Ga3Al5PAs7 (Pm); MACE-MPA-0 (machine-learned potential); volume: 23.2 Å³/atom